1. orthorhombic SnCdTlKTe4 (I222): PBEsol bulk elastic modulus 23 GPa
2. TiRbSe2, thin (001)-oriented layer, ~8 Å thick, indexed on the ordered crystal's axes, outermost Se replaced by S: HSE06 ionization energy 4.62 eV
3. trigonal ZnMg2Sb2 (P3m1): HSE06 calculated width of the largest electronic gap close to E_F 0.260 eV, calculated HOMO-LUMO gap 0.260 eV
4. monoclinic In4Nb3Hf5 (Cm): MACE-MPA-0 (machine-learned potential) (remark: doubtful: it relaxed to a cell whose proportions differ from the given one's by over 8%) polycrystalline transverse sound velocity 1.740 km s⁻¹, Debye temperature (elastic) 212.5 K
5. monoclinic Au6PdMg2 (C2/m), (010) face, 3.9 Å thick: r2SCAN ⟨d_NN⟩ 2.686 Å, film thickness t from the outermost nuclear positions 2.127 Å, shortest interatomic distance 2.579 Å
6. orthorhombic ordered LaPdSi1.5Ge0.5 (Amm2): r²SCAN+SOC DOS within ~0.4 eV of E_F 0.365 states/eV per atom
7. ScBiTe3 (R3m): HSE06+D3 calculated E_g (direct) 1.447 eV
8. tetragonal PtFe4 (I4/m), (110) face, 9.2 Å thick: HSE06 work function Φ 3.50 eV
9. Zr4Zn2In5 (P2/m), neutral Zr vacancy (13-fold site), 33-atom cell, from the pure elements: PET-OMAD-S (machine-learned potential) defect formation energy 1.90 eV
10. rhombohedral AlZn2Ca4 (R-3m), (0001) face, 8.4 Å thick: r2SCAN DOS within ~0.2 eV of E_F 0.617 states/eV per atom
11. monoclinic LuLa3O6 (Cm): MACE-MPA-0 (machine-learned potential) highest Gamma-point phonon wavenumber of the calculated cell 513.5 cm^-1
12. tetragonal In3ZnSr4 (P4/mmm), (110) face, 13.9 Å thick: MACE-MPA-0 (machine-learned potential) surface energy 0.47 J m⁻²
13. tetragonal MoTiNb2C4 (I-4m2), (100) face, 8.8 Å thick: r2SCAN surface energy 1.47 J m⁻²
14. hexagonal MoMgN2 (P63/mmc), Mo-site Ag (Ag_Mo), 1 out of 8: r2SCAN calculated HOMO-LUMO gap 0.000 eV
15. tetragonal Sc4YMg (P4/mmm), (110) face, 9.4 Å thick: r²SCAN+D3(BJ)+SOC DOS within ~0.2 eV of E_F 1.761 states/eV per atom
16. L21 GaCo2Nb: r2SCAN net spin moment 0.50 Bohr magnetons per atom; vs experimental value: saturation moment per atom = 0.347 μB (at 4.2 or 5 K)
17. tetragonal RuCrNb2 (P4/mmm), (110) face, 6.6 Å thick: PBEsol DOS within ~0.2 eV of E_F 1.057 states/eV per atom, spin polarisation near the Fermi level -24.85 %, maximum atom-resolved spin moment 1.519 Bohr magnetons
18. Mg2NiCu3 (R-3m), neutral Mg vacancy, 24-atom cell, from the pure elements: PBEsol defect formation energy 1.95 eV
19. triclinic CaSrH2B5O10Cl (P1), B-site Si (Si_B) (site 5 of 5), 1 out of 10: vdW-DF-cx net spin magnetisation per cell 1 Bohr magnetons, maximum atom-resolved spin moment 0.370 Bohr magnetons
20. orthorhombic Zn3AgBa2 (Fmmm), neutral Zn interstitial (Zn_i), 24-site supercell, all Δμ = 0 relative to the elemental phases: WC (remark: doubtful: it includes the strain energy of another functional's geometry) defect formation energy 1.23 eV
21. tetragonal Al4CuIr3 (P4/mmm), neutral Ir vacancy (V_Ir) (site 2 of 2), 32-site supercell, all Δμ = 0 relative to the elemental phases: HSE06 (remark: doubtful: it includes the strain energy of another functional's geometry) defect formation energy 2.10 eV
22. HfZr4Se7Te3 (P3m1), Br substituting for Se (site 7 of 7), 1 in 21: mTASK DOS within ~0.4 eV of E_F 0.212 states/eV per atom
23. ZnAgPdBa, thin (11-20)-oriented layer, approx. thickness 9 Å, Cu instead of the outermost Ag: r2SCAN work function Φ 2.98 eV
24. monoclinic Sn5AgAu6 (Pm), neutral Sn vacancy (V_Sn) (site 1 of 5), 24-site supercell, all Δμ = 0 relative to the elemental phases: r2SCAN defect formation energy 0.87 eV